DFT results

Calculations on strontium calcium titanium oxide (SrCaTi₂O₆) [P4/mmm] (at 5 GPa) with DFT (PBE) yield a change in volume of -2.694 %.
Calculations on AgIn intermetallic [P6̄m2] (+3% biaxial strain in the (0001) plane) with DFT (PBEsol) yield a strain normal to the (0001) plane of -2.496 %.